Computed values

rev-vdW-DF2//r2SCAN+rVV10 predicts that the etch step (*O)SiF3 + HCOOH(g) → *OH + SiF3(OCHO)(g) (HCOOH breaking the last Si-O back bond; once the site has reacted with 2 HF) on amorphous SiO2 with 4.1 OH per nm² (at the Si that starts bonded to F at 1.56, F at 1.57, F at 1.57 and O at 1.60 Å, whose 1.60 Å bond breaks, 1.45 nm² cell) (remark: r2SCAN+rVV10 missed its lab check on barriers; a higher saddle may lie on the way; one patch of a glass that a learned potential made; one site of one small amorphous model; the saddle covers only a later part of the step; the surface is metastable, as it has a lower form) has an activation barrier relative to the adsorbed reactants of 0.89 eV and an E$_{TS}$ (relative to separated reactants) of 0.35 eV. optB88-vdW//r2SCAN+rVV10 predicts that the reaction [C6H6N]* + TiCl4 → Cl* + [C6H6N]TiCl3 at a full inhibitor layer of aniline (bound by aniline → C6H6N* + ½ H2; 4.5 per nm²) on clean TiN(100) (supercell area of 1.78 nm²) (remark: not checked against measurements; from a constrained structure, not a true saddle; its electronic state is in doubt; the true top may be higher) has an activation energy from the adsorbed state of 2.55 eV. HSE06-D3(BJ)//r2SCAN+rVV10 with a CCSD(T) cluster correction gives the reaction Br* + H* → HBr(g) (recombinative desorption) at two neighbouring atoms of a step's edge (Ge-Br and Ge-H) on Si(001)-(2×1):H surface with SB steps of the nonrebonded type, bare only at the reaction site (surface supercell of 4.73 nm²) (remark: r2SCAN+rVV10 missed its lab check on barriers; a spin crossing wasn't calculated; a state with two lone dangling bonds may have a lower, spin-polarized form; the saddle may be that of another motion) an activation energy E$_{a}$ of 2.67 eV and an E$_{b}$,rev referenced to the adsorbed products of 0.03 eV. r2SCAN+rVV10 predicts that the reaction C4H9S* + H2O → BuSH + OH* at a full inhibitor layer of butanethiol (bound by BuSH + OH* → C4H9S* + H2O; 3.3 per nm²) on amorphous HfO$_{2}$ with 6.7 OH per 100 Å² of surface (supercell area of 1.19 nm²) (remark: this method missed its lab check on layers' densities and losses; from a constrained structure, not a true saddle; one patch of a glass that a learned potential made) has an activation energy from the adsorbed state of 0.89 eV and an apparent activation energy relative to the separated reactants of 0.17 eV.